Simulation summary

Experimentally, InGeSbTe4 (trigonal) at ambient pressure has a density of 6.4722 g/cm³ (X-ray density from lattice parameters). At the PBEsol level, InGeSbTe₄ in No. 119 (at 4 GPa) shows an a of 5.851 angstrom, a lattice parameter c of 11.43 angstrom, a volumetric mass density of 6.960 g/cc, an average nearest-neighbor distance of 2.875 angstrom, a min. Sb–1NN distance of 2.926 angstrom and a maximum first-shell bond length around antimony of 3.011 angstrom.